We ran ωB97M-V//ωB97X-D3(BJ) on gaseous Co(SiCl3)(CO)3 and found that its energy of the triplet relative to the singlet is 14.6 kJ/mol. We ran r2SCAN-D4//ωB97X-D3(BJ) on gaseous RhH(O)(CO)3 (remark: a species has a lower, rearranged form) and found that its energy of the triplet relative to the singlet is 48.5 kJ/mol. We ran r2SCAN-D4//ωB97X-D3(BJ) on gaseous RuO(CH3N(CH3)NH)F3 (remark: spin-contaminated) and found that its energy of the triplet relative to the singlet is 37.1 kJ/mol. When gaseous RhH(PH2)Cl3 is calculated with r2SCAN-D4//ωB97X-D3(BJ) (remark: a ground state's spin is unsure; a species has a lower, rearranged form), the energy of the triplet relative to the singlet is -26.3 kJ/mol. When gaseous Ru(NH2)Cl3 is calculated with ωB97M-V//ωB97X-D3(BJ), the energy of the triplet relative to the singlet is 27.1 kJ/mol. When gaseous Pt(NH2)3F3 is calculated with ωB97M-V//ωB97X-D3(BJ) (remark: spin-contaminated), the energy of the triplet relative to the singlet is 9.9 kJ/mol. We ran PBE0-D3(BJ)//ωB97X-D3(BJ) on gaseous RuOCl2(CO)2 (remark: spin-contaminated; a ground state's spin is unsure) and found that its energy of the triplet relative to the singlet is -2.6 kJ/mol. We ran r2SCAN-D4//ωB97X-D3(BJ) on gaseous IrO(EtCp)(CO) (remark: strong spin-orbit coupling is left out) and found that its energy of the triplet relative to the singlet is 33.2 kJ/mol.